DFT results

* orthorhombic MnCo5GeSi (Pmmn): DFT (r2SCAN) atomic volume 11.2 Å³/atom
* Zr14Nb3C16O2 (P-3m1): DFT (r2SCAN) calculated density 6.70 g/cm3, formation energy with respect to competing phases 37 meV atom⁻¹, cohesive energy (E_coh) 7.62 eV per atom, Fermi-level density of states 0.20 per eV per atom
* (001)-oriented orthorhombic Rb2Zn2BeSe4 surface (Ibam): DFT (r2SCAN) (remark: may be polar) specific surface energy 0.99 J m⁻²
* tetragonal ZrRu2Si2 (I4/mmm): DFT (r2SCAN) magnetic moment per atom 0.00 μ_B/atom
* cubic Cu3AsS4 (P-43m): hybrid DFT (HSE06) calculated E_gap 0.13 eV; vs measured: Cu3AsS4 (enargite, Pmn21): band gap 1.3 eV
* triclinic PbAu7TcSb7F48 (P-1): r²SCAN+rVV10 (remark: with spin-orbit coupling) formation energy with respect to competing phases 87 meV atom⁻¹
* triclinic Sc6TiNb5O24 (P-1): DFT (r2SCAN) E_f -3.31 eV per atom
* cubic PbSi31 (I-43m): an optimally tuned hybrid (PBE-based) tuned fraction of short-range exact exchange 20.5 %, spread Ω of the Wannier function used in the optimal tuning 1.89 Å²
* tetragonal Ru2AlSi2 (I4/mmm): DFT (r2SCAN) calculated density 7.25 g/cm3, cohesive energy (E_coh) 5.76 eV per atom, Fermi-level density of states 0.228 per eV per atom
* orthorhombic Ni6SnSb (Pmmn): DFT (r2SCAN) magnetic moment per atom 0.00 μ_B/atom
* (001)-oriented tetragonal DyCo2B2 surface (I4/mmm): DFT (r2SCAN) (remark: on (001), nearest to B and Dy) energy of dissociatively adsorbed CH4 with adjacent fragments, using the r²SCAN functional -0.49 eV
* hexagonal CaNiSb (P-6m2), no spin: DFT (r2SCAN) calculated density 5.36 g/cm3, cohesive energy (E_coh) 3.80 eV per atom, Fermi-level density of states 0.547 per eV per atom
* orthorhombic BaPa2O6 (Pnma): DFT (r2SCAN) (remark: without LO-TO splitting) highest-frequency Γ mode without LO–TO splitting 758 cm^-1
* (111)-oriented triclinic CuVMoO6 surface (P-1): r²SCAN+U+rVV10 specific surface energy 0.75 J m⁻²
* (010)-oriented orthorhombic TiRu7O16 surface (Immm): DFT (r2SCAN) work function φ 5.69 eV
* monoclinic LiMgCd2ZnInS6 (P2/m): hybrid DFT (HSE06) calculated E_gap 2.63 eV